{"formula": "ScZnGaAl", "sg": "Pmmm", "xc": "r2SCAN meta-GGA", "unscreened free-carrier plasma energy ħω_p [eV]": 5.73, "lowest of the three principal unscreened plasma energies [eV]": 5.60, "lowest plasmon energy [eV]": 14.69, "solar absorptance at zero transmittance [%]": 39, "VLT (10 nm film) [%]": 13, "width of the energy range where the principal components of Re ε differ in sign [eV]": 0.00}